Simulation summary

YNi₄Pb in F-43m
functional: DFT-r2SCAN
E_form: -0.21 eV atom⁻¹

AlF₃ in P4₂/mnm
functional: DFT-PBEsol
E_form: -3.51 eV atom⁻¹
measured: AlF3 (hexagonal, R-3c): formation enthalpy = -1504.1 kJ/mol, or -3.8972 eV/atom (298 K)